At the hybrid DFT (HSE06) level, a Ga dangling bond with N_3 back-bonding and an added Cl, near the SiO2-on-GaN(1-100) interface (GaN side of interface 1, d = 0.6 Å) (remark: one site in one model; shallow levels aren't counted; a lower structure may be missing; the passivant also bonds to other atoms; its depth differs with its charge) shows a preferred charge state in the p-type limit (Fermi level at the GaN VBM) of 2 e and a stable defect charge state at EF = EC of GaN of 0.00 e.